r²SCAN+U predicts that NaHoNiWO6 (space group P21) has a bulk over shear modulus of 2.09, a longitudinal sound speed of 5.67 km/s, a transverse sound speed of 3.07 km/s, a mean sound speed of 3.42 km/s, a Debye temperature of 455 K and a minimum lattice thermal conductivity of 1.3 W/(m K).
r²SCAN predicts that TiPt5Zn2 (space group I4/mmm, tetragonal) (remark: metallic, and in good metals electrons carry most of the heat) has a bulk over shear modulus of 2.57, a longitudinal sound speed of 4.55 km/s, a transverse sound speed of 2.30 km/s, a mean sound speed of 2.58 km/s, a Debye temperature of 314 K and a minimum lattice thermal conductivity of 0.85 W/(m K).
r²SCAN+U predicts that CaCoSnO4 (space group Imma, orthorhombic) has a bulk over shear modulus of 4.00, a longitudinal sound speed of 5.99 km/s, a transverse sound speed of 2.59 km/s, a mean sound speed of 2.93 km/s, a Debye temperature of 369 K and a minimum lattice thermal conductivity of 1.1 W/(m K).
r²SCAN predicts that Cu3PtO6 (space group R3, rhombohedral) has a bulk over shear modulus of 3.09, a longitudinal sound speed of 6.04 km/s, a transverse sound speed of 2.87 km/s, a mean sound speed of 3.23 km/s, a Debye temperature of 446 K and a minimum lattice thermal conductivity of 1.4 W/(m K).